{"formula": "ZrSnPtS₆", "sg": "No. 163", "xc": "optB88-vdW", "hole mass (harmonic mean over directions) [m_e]": 1.384}
{"formula": "Mn6Si", "sg": "R-3m", "xc": "HSEsol", "calculated band gap [eV]": 0.00}
{"formula": "InBiS2", "sg": "P2/c", "xc": "PET-MAD-S 1.6 (machine-learned potential)", "lowest optical phonon at the zone centre (negative if imaginary) [cm⁻¹]": -57.94}
{"formula": "CaCo₂As₂", "sg": "No. 139", "xc": "HSE06 hybrid DFT", "volume [Å³ per atom]": 16.1}
{"formula": "CaCu₂O₃", "sg": "No. 59", "case": "-3% uniaxial strain along [100]", "xc": "HSE06 hybrid DFT", "volume [Å³ per atom]": 12.3}
{"formula": "C18H19Cl2FeN6O3S2", "sg": "Cc", "xc": "HSE06 hybrid DFT", "largest spin moment on one atom [μB]": 4.017}
{"formula": "Hf2TiCrN4", "sg": "Pmm2", "case": "+1.6% biaxial strain in the (100) plane", "xc": "r2SCAN meta-GGA", "density of states within about 0.2 eV of the Fermi level [states/eV per atom]": 0.365, "spin polarisation near the Fermi level [%]": -4.61, "largest spin moment on one atom [μB]": 2.810}
{"formula": "WMo₃S₆Se₂", "sg": "No. 44", "case": "+3.6% shear strain between [001] and [100]", "xc": "r²SCAN+D3(BJ)", "hole mass (harmonic mean over directions) [m_e]": 0.758, "energy relative to the unstrained cell [meV/atom]": 6.377, "shear stress [GPa]": 3.057}
{"formula": "GaSnBi₂", "sg": "No. 225", "xc": "GGA-PBEsol", "remark": "without LO-TO splitting", "highest zone-center phonon [cm⁻¹]": 90}
{"formula": "Ca₂Cu", "sg": "No. 62", "xc": "GGA-PBEsol", "density of states within about 0.4 eV of the Fermi level [states/eV per atom]": 0.706}
{"formula": "MnFe₅CoNi", "sg": "No. 71", "case": "+1.5% biaxial strain in the (001) plane", "xc": "GGA-PBEsol", "lattice constant a [Å]": 5.633, "lattice constant b [Å]": 5.706, "lattice constant c [Å]": 5.523, "density [g/cm³]": 8.452, "mean distance to the nearest neighbour [Å]": 2.434, "shortest distance from Fe to its first shell of neighbours [Å]": 2.434}
{"formula": "Cr₂Hf₂C₃", "sg": "No. 160", "case": "+2% biaxial strain in the (10-10) plane, other dimensions held", "xc": "AM05", "calculated band gap [eV]": 0.00}
{"formula": "MoRu₃", "sg": "No. 25", "case": "+1% uniaxial strain along [010]", "xc": "TASK", "density of states within about 0.2 eV of the Fermi level [states/eV per atom]": 0.856, "mean Fermi velocity [10⁵ m/s]": 4.970}
{"formula": "Hf₄CdC₂As", "sg": "No. 187", "xc": "rMGGAC", "remark": "doubtful", "refractive index at 589 nm": 2.783}
{"formula": "ZrTi2SnS8", "sg": "C2/m", "case": "+4.5% shear strain between [010] and [001]", "xc": "r2SCAN meta-GGA", "density of states within about 0.4 eV of the Fermi level [states/eV per atom]": 0.126, "energy relative to the unstrained cell [meV/atom]": 2.776, "shear stress [GPa]": 0.899}
{"formula": "C₁₆H₄Cl₄N₄", "sg": "No. 2", "case": "+0.5% biaxial strain in the (010) plane", "xc": "evGW0@r²SCAN", "calculated smallest direct gap [eV]": 3.332}
{"formula": "chalcopyrite cadmium silicon arsenide", "case": "-0.75% biaxial strain in the (100) plane", "xc": "GGA-PBEsol", "hole mass (harmonic mean over directions) [m_e]": 0.108, "energy relative to the unstrained cell [meV/atom]": 0.868, "mean in-plane stress, positive in tension [GPa]": -0.714}
{"formula": "scandium oxyfluoride", "sg": "No. 166", "xc": "HSE06 hybrid DFT", "calculated smallest direct gap [eV]": 6.317, "shear modulus (Hill average) [GPa]": 65.47, "Young's modulus (Hill average) [GPa]": 172.3, "elastic constant C11 [GPa]": 271.7, "elastic constant C12 [GPa]": 115.6, "elastic constant C13 [GPa]": 124.5}
{"formula": "BaInGaO₄", "sg": "No. 74", "xc": "r2SCAN meta-GGA", "volume [Å³ per atom]": 14.7}
{"formula": "Na₃SF", "sg": "No. 221", "xc": "WC", "volume [Å³ per atom]": 17.2}
{"formula": "Sc₅Pt₄Li", "sg": "No. 123", "xc": "r2SCAN meta-GGA", "formation energy [eV per atom]": -1.05}
{"formula": "lithium hexafluoroplumbate", "sg": "No. 150", "xc": "r2SCAN meta-GGA", "remark": "without LO-TO splitting", "highest zone-center phonon [cm⁻¹]": 539}
{"formula": "ilmenite-type MgGeO3", "sg": "R-3", "xc": "optPBE-vdW", "electron effective mass [electron masses]": 0.34}
{"formula": "OCl₂", "sg": "No. 141", "xc": "HSE06+D3", "calculated smallest direct gap [eV]": 3.228}